At the r2SCAN+rVV10 level, orthorhombic Rh<sub>2</sub>VTe<sub>2</sub> (space group No. 62) shows a net spin moment of 0.0 Bohr magnetons per atom.
At the DFT (r2SCAN) level, monoclinic V<sub>2</sub>Mo<sub>2</sub>C<sub>3</sub> (space group No. 12) shows a net spin moment of 0.0 Bohr magnetons per atom.
According to DFT (r2SCAN), monoclinic Bi<sub>2</sub>P<sub>4</sub>O<sub>13</sub> (space group No. 15) has a net spin moment of 0.0 Bohr magnetons per atom.
According to DFT (r2SCAN), tetragonal Sc<sub>5</sub>ZrCo<sub>4</sub> (space group No. 123) has a net spin moment of 0.3 Bohr magnetons per atom.
At the DFT (r2SCAN) level, orthorhombic V<sub>2</sub>RuPt (space group No. 65) shows a net spin moment of 0.0 Bohr magnetons per atom.
According to DFT (r2SCAN), tetragonal Ba<sub>3</sub>Ce<sub>2</sub>O<sub>7</sub> (space group No. 139) has a net spin moment of 0.0 Bohr magnetons per atom.
According to DFT (r2SCAN), Ti7NbC8 (space group Fm-3m) has a net spin moment of 0.0 Bohr magnetons per atom.
According to r2SCAN+U, orthorhombic Li<sub>2</sub>FeAlO<sub>4</sub> (space group No. 20) has a net spin moment of 0.0 Bohr magnetons per atom.